Calculated properties

F-43m 3C-SiC with 1.56% V occupancy of the Si site (7.6×10²⁰ cm⁻³), periodically repeated neutral impurity with -42m point symmetry, at the pure host's r2SCAN lattice constants, SOC not included; TASK on r2SCAN geometries (remark: not checked against measurements; another form is close in energy, and other methods may prefer it); theoretical Ē(lowest majority-spin V d gap level) − E_VBM: 1.36 eV; theoretical bottom of the lowest majority-spin V d level in the gap (above the valence band edge): 1.29 eV; theoretical lowest majority-spin V d defect level in the band gap, top relative to the VBM: 1.41 eV; occupancy of the lowest-energy majority-spin V d level within the gap: 100 %; share on V of the lowest majority-spin V d level in the gap: 82 %